According to WC, Ag<sub>3</sub>V (space group Pm-3m) has a net spin moment of 0.9 μB per atom.
According to PBEsol+SOC, Al<sub>2</sub>MnGe (space group Cmcm) (ferromagnetic (001) planes stacked antiferromagnetically) has a net spin moment of 0.0 μB per atom.